[GGA-PBEsol] lead tin telluride PbSn5Te6 (space group C2/m): lowest optical phonon at the zone centre (negative if imaginary) = 32.63 cm⁻¹
[GGA-PBEsol] stannite-type ZnCu2SiTe4, pressure: 1.5 GPa: lowest optical phonon at the zone centre (negative if imaginary) = 49.49 cm⁻¹
[r²SCAN] Zn5SSe4 (space group R3m), (11-20) in-plane biaxial strain of -2.4%: lowest optical phonon at the zone centre (negative if imaginary) = 38.24 cm⁻¹
[r²SCAN] Al3AgAs2Te2 (space group P-4m2): lowest optical phonon at the zone centre (negative if imaginary) = 33.29 cm⁻¹, mean lattice thermal conductivity at 300 K = 3.195 W/(m K), lattice thermal conductivity along the c axis at 300 K = 1.220 W/(m K), mean lattice thermal conductivity at 300 K with a single isotope of each element = 3.219 W/(m K)